First-principles data

RPBE gives Ti replacing Si at the (103)[010] STGB in C11b WSi2 (1 solute atom per 1.00 nm²) (remark: not checked against measurements) a segregation energy from a substitutional site in bulk WSi2 (negative if bound) (most stable site) of -1.49 eV.